Calculations on the (111) surface of La2NiGa6 in Fm-3m (10.2 Å film) with r²SCAN yield a surface energy per unit area of 1.2 J/m2.

With GGA-PBEsol, we obtain for a (001) slab of MoMg3N3 in Cmcm (8.9 Å thick) a surface energy per unit area of 1.0 J/m2.

Calculations on a (100) slab of PtIrZr2Si2 in Pmn21 (7.8 Å thick) with r²SCAN+SOC (remark: doubtful: it includes the strain energy of another functional's geometry) yield a surface energy per unit area of 2.5 J/m2.

Calculations on a (110) slab of Al3Fe2Ru in P4/mmm (8.2 Å thick) with GGA-PBEsol yield a surface energy per unit area of 2.2 J/m2.

Calculations on a (110) slab of ZrGeO4 in I41/amd (7.1 Å thick) with r²SCAN yield a surface energy per unit area of 1.3 J/m2.

With HSE12s, we obtain for the (11-20) surface of Zr2InN in R-3m (9.8 Å film) (remark: doubtful: it includes the strain energy of another functional's geometry) a surface energy per unit area of 1.7 J/m2.

Calculations on a (001) slab of rock-salt PbPo (9.9 Å thick) with LAK (remark: doubtful: it includes the strain energy of another functional's geometry) yield a surface energy per unit area of 0.2 J/m2.

Calculations on the (001) surface of Ta5Ru6Ni in Immm (19.1 Å film) with BEEF-vdW (remark: doubtful: it includes the strain energy of another functional's geometry) yield a surface energy per unit area of 2.6 J/m2.

With HSE, we obtain for a (11-20) slab of Cd2Mg2S3Te in P3m1 (10.5 Å thick) a surface energy per unit area of 0.3 J/m2.

Calculations on a (110) slab of Al2NP in Pmc21 (12.0 Å thick) with GGA-PBEsol yield a surface energy per unit area of 0.9 J/m2.

Calculations on a (11-20) slab of Zn3Hg2SeTe4 in R3m (6.5 Å thick) with HSE yield a surface energy per unit area of 0.2 J/m2.

Calculations on the (010) surface of Pd2B in Pnnm (12.7 Å film) with optB88-vdW (remark: doubtful: it includes the strain energy of another functional's geometry) yield a surface energy per unit area of 1.8 J/m2.

Calculations on a (10-11) slab of Bi2Zn2Ca in P-3m1 (10.4 Å thick) with r²SCAN+SOC yield a surface energy per unit area of 0.3 J/m2.

With HSE, we obtain for a (11-20) slab of MoMnP2 in P63/mmc (6.4 Å thick) (remark: doubtful: it includes the strain energy of another functional's geometry) a surface energy per unit area of 2.3 J/m2.

Calculations on a (101) slab of MoZrN in P4/nmm (11.8 Å thick) with HSE (remark: doubtful: it includes the strain energy of another functional's geometry) yield a surface energy per unit area of 3.4 J/m2.

Calculations on a (101) slab of Hf2La2O5Se2 in I4/mmm (4.0 Å thick) with N12 (remark: doubtful: it includes the strain energy of another functional's geometry) yield a surface energy per unit area of 0.8 J/m2.